[PBEsol] ZnInGaO4 in R3m, Sr on In's site, ordered model, charge -1 (remark: its small supercell probably lowers the symmetry): Sr self-force constant along the softest principal axis = 5.7 eV/Å², intermediate principal on-site spring constant k_mid of strontium = 13.4 eV/Å², on-site force constant of Sr along the stiffest direction = 13.4 eV/Å²